Calculated properties

transition-state theory on optB88-vdW//r2SCAN+rVV10 (no better than guessing on published processes) run on clean (0001) surface of ruthenium in comparison with amorphous Ta2O5 bearing 4.7 OH per square nanometer, initial uptake of bis(ethylcyclopentadienyl)ruthenium after the inhibitor 3-hexyne (100 Pa; a full layer wherever it stays), gas-phase precursor at a pressure of 10 Pa (remark: r2SCAN+rVV10 missed its lab check on sticking probabilities; first steps on ideal surfaces, not a film's selectivity; one patch of a glass that a learned potential made; the limits are for a further step that takes 1 s or no time; the slab has a lower form; this approach missed its lab check on selectivity; uptake on Ru(0001) is rough) finished: lower bound on log10(r_uptake on Ru(0001) / r_uptake on Ta2O5) at 150 °C = -17.2, lower bound on log10(r_uptake on Ru(0001) / r_uptake on Ta2O5) at 250 °C = -15.0, upper limit of log10 of the uptake rate on Ru(0001) over that on Ta2O5 at 150 °C = -10.4, upper limit of log10 of the uptake rate on Ru(0001) over that on Ta2O5 at 250 °C = -9.2